Computed values

r2SCAN+rVV10 predicts that BaSrRhCu (space group R3m) has a resistivity × MFP, worst axis of 54.5 ×10⁻¹⁶ Ω m².
DFT (r2SCAN) gives La8RuAg2N (space group P-1) a resistivity × MFP, worst axis of 37.5 ×10⁻¹⁶ Ω m².
DFT (r2SCAN) gives BaPd3Cu2 (space group P6/mmm) a resistivity × MFP, worst axis of 25.6 ×10⁻¹⁶ Ω m².
DFT (r2SCAN) predicts that Ca3Pt7Al2 (space group R-3m) has a resistivity × MFP, worst axis of 27.6 ×10⁻¹⁶ Ω m².
DFT (r2SCAN) gives TiNiGa (space group P6_3/mmc) a resistivity × MFP, worst axis of 18.9 ×10⁻¹⁶ Ω m².
DFT (r2SCAN) predicts that BaOs2P2 (space group I4/mmm) has a resistivity × MFP, worst axis of 47.2 ×10⁻¹⁶ Ω m².
DFT (r2SCAN) gives La6RhZn5 (space group Immm) a resistivity × MFP, worst axis of 25.6 ×10⁻¹⁶ Ω m².
DFT (r2SCAN) gives Ca2RhZn3 (space group P6_3/mmc) a resistivity × MFP, worst axis of 16.7 ×10⁻¹⁶ Ω m².